DFT results

HSE12 predicts that a (010) slab of BeZnTe2 [Pna2_1] (16.5 Å thick) has an electron affinity of 2.81 eV.
r²SCAN+D3(BJ) predicts that a 2D form of CaSn2O3 [Pnma] (2L) has an electron affinity of 3.04 eV.
r2SCAN meta-GGA gives a (010) slab of CdZn3S3Te [Cm] (7.9 Å thick) an electron affinity of 3.47 eV.
r2SCAN meta-GGA predicts that a (100) slab of CsLiI2 [P4/nmm] (11.0 Å thick) has an electron affinity of 1.45 eV.
r2SCAN meta-GGA gives a (100) slab of KNaCdSnS4 [I-4] (7.0 Å thick) an electron affinity of 3.77 eV.
r²SCAN+rVV10 gives a (100) slab of Pd3Zn2O8 [C2/m] (9.4 Å thick) an electron affinity of 5.50 eV.
DFT-LDA gives a (110) slab of Mg2Nb2O7 [C2/m] (5.2 Å thick) an electron affinity of 4.10 eV.
rev-vdW-DF2 gives the (100) surface of Cd3Zn2Te5 [I-4m2] (8.9 Å film) an electron affinity of 3.75 eV.
DFT (PBEsol) predicts that the (010) surface of MgBe2S3 [Cc] (10.9 Å film) has an electron affinity of 2.93 eV.
r2SCAN meta-GGA gives a (001) slab of KAs [P2_12_12_1] (5.8 Å thick) an electron affinity of 0.83 eV.
DFT (PBEsol) gives a (110) slab of MgZn2O3 [C222_1] (8.6 Å thick) an electron affinity of 4.76 eV.
r2SCAN meta-GGA gives the (100) surface of Li2RaSiS4 [I-42m] (6.6 Å film) an electron affinity of 2.80 eV.
rVV10 gives a 2D form of MnPdO4 [C2/m] (2L) (remark: not the ground state) an electron affinity of 7.01 eV.
DFT (PBEsol) gives a (110) slab of SnSTe [Imma] (11.1 Å thick) an electron affinity of 5.33 eV.
HSE06 hybrid DFT gives a (110) slab of KLiO [Cmce] (12.8 Å thick) an electron affinity of 0.80 eV.
DFT (PBEsol) predicts that the (11-20) surface of InGaF6 [R-3] (7.8 Å film) has an electron affinity of 6.31 eV.
r²SCAN+rVV10 predicts that a (11-20) slab of KNCO [R3m] (6.2 Å thick) has an electron affinity of 0.88 eV.
HSE06+D3(BJ) predicts that a 2D form of PVS4 [C2/m] (1L nanosheet) (remark: doubtful) has an electron affinity of 5.33 eV.
vdW-DF2 predicts that a (10-10) slab of Ba2MgF6 [P-3m1] (9.9 Å thick) (remark: doubtful: the result may have an error that comes from the set-up or the analysis) has an electron affinity of 1.94 eV.
HSE06+D3 gives a 2D form of HfPt2S6 [R-3] (2L) an electron affinity of 4.41 eV.
HSE06+D3(BJ) predicts that a 2D form of SnAu2F8 [P-1] (1L nanosheet) has an electron affinity of 6.91 eV.
r²SCAN+D4 gives a (010) slab of Mg3SSe2 [Immm] (10.7 Å thick) an electron affinity of 2.69 eV.
HSEsol gives a (110) slab of In2SnBr2I2 [C2/m] (12.4 Å thick) an electron affinity of 3.59 eV.
DFT (PBEsol) predicts that a (010) slab of Cd2HgTe3 [Imm2] (13.8 Å thick) has an electron affinity of 4.24 eV.
HSE06 hybrid DFT predicts that a (100) slab of CaTiF6 [C2/m] (12.3 Å thick) has an electron affinity of 4.01 eV.
DFT (PBEsol) predicts that the (11-20) surface of InAl4P3Sb2 [R3m] (8.2 Å film) has an electron affinity of 4.27 eV.
TASK gives a (110) slab of K2LaO6At [Fm-3m] (9.2 Å thick) an electron affinity of 4.67 eV.
HSE06 hybrid DFT gives a (100) slab of CdSnO2 [P2_1/m] (11.9 Å thick) an electron affinity of 2.90 eV.
r2SCAN meta-GGA gives a (100) slab of FrCdP [P4/nmm] (15.7 Å thick) an electron affinity of 2.37 eV.
DFT (PBEsol) gives a (001) slab of BiInO3 [Pnma] (5.6 Å thick) an electron affinity of 2.99 eV.
HISS gives the (010) surface of Ga2AlB2As5 [Cm] (3.7 Å film) an electron affinity of 3.83 eV.
HSE12 gives the (10-10) surface of CsBr [P63/mmc] (12.9 Å film) an electron affinity of 0.63 eV.